TiN(100) clean surface, reaction SiCl4 → SiCl3* + Cl* (dissociative adsorption), lateral cell area of 1.16 nm² by r²SCAN+rVV10 → R(Si-Cl) in the transition-state geometry, bond broken 3.18 angstrom, minimum possible magnitude of the imaginary frequency at the saddle point 76 cm^-1
Si(110) surface with each topmost Si atom bonded to one H atom, etch step (*Si)SiCl3 → *SiCl + SiCl2(g) (SiCl2 leaving; once the site has reacted with 2 HCl), 1.25 nm² slab model by r²SCAN+rVV10 (remark: other bonds change too) → Si-Cl distance at the transition state (a bond that the reaction forms) 2.64 Å, silicon–chlorine separation in the transition state for the bond that breaks 2.17 angstrom, TS bond distance of the Si–Si bond cleaved in the reaction 2.56 angstrom
(100)-oriented Si₀.₅Ge₀.₅ with a 2×1 surface whose dimer atoms each carry one Cl, etch step (*Si)2SiCl2 + HCl(g) → (*Si)SiCl3 + *SiH (HCl breaking the Si-Si back bond; once the site has reacted with 1 Cl2), Si site with initial bond lengths Si–Cl 2.04 and 2.06 Å, Si–Si 2.33 and 2.33 Å, cleavage of the 2.33 Å bond, 1.22 nm² surface cell by r²SCAN+rVV10 (remark: includes the strain of a crowded layer; one random arrangement of the alloy) → Si-Cl distance at the transition state (a bond that the reaction forms) 2.39 Å, Si-H distance at the transition state (a bond that the reaction forms) 1.92 Å, chlorine–hydrogen separation in the transition state for the bond that breaks 1.44 angstrom, TS bond distance of the Si–Si bond cleaved in the reaction 3.03 angstrom, lower limit on the imaginary-mode frequency ν_i at the saddle point 627 cm^-1